Formula  Case  Theory  Remark  Result
ZrBr4 adsorbed on α-cristobalite SiO2(101) with 4.9 single silanols per nm²  coverage 0.61 per nm², intact  r2SCAN+rVV10  this method missed its lab check  adsorption energy (negative if bound) -1.10 eV
unsupported (11-20) slab of corundum-type α-Al$_{2}$O$_{3}$ (space group R-3c) containing 6 cation layers  Miller indices referred to a 4.8 × 4.8 × 13.0 Å cell, 1 NH$_{3}$ adsorbed per 36 Å² surface cell on each side  LDA on r2SCAN+rVV10 geometries  not checked against measurements; sensitive to the arrangement of H  magnitude of the difference between its faces' vacuum levels 0.00 eV
B-doped wurtzite Al$_{0.67}$Sc$_{0.33}$N with B on 16.7% of cation sites  (0001) growth plane, +3% biaxial strain, disorder represented by a single quasi-random Al$_{24}$Sc$_{16}$B$_{8}$N$_{48}$ supercell  PBEsol  the same calculation in HSE06 missed its lab check  theoretical band gap (counting any defect levels) 1.89 eV
atomic Cl adsorbed on Al/Ni-terminated NiAl(110) precovered with 6.4 CH per nm²  simulation cell of 0.94 nm² in the surface plane  optB88-vdW//rev-vdW-DF2  the same calculation in rev-vdW-DF2 missed its lab check on clean surfaces; the surface itself rearranges; the layer has a lower arrangement that the search missed  adsorption energy (negative if bound) -3.52 eV; change in adsorption energy from the clean surface (positive if weaker) -0.23 eV